Simulation summary

* PdPt₄Ni₃ [I4/mmm, No. 139]: PBEsol DOS within ~0.2 eV of EF 1.527 states/eV per atom, spin polarization near EF -31.74 %, maximum local spin moment 0.728 μ_B
* Sr₄As₂ClBr [P2/m, No. 10], ordered, space group P2/m, 46% unlike pairs: HSE06 calculated bandgap energy 2.06 eV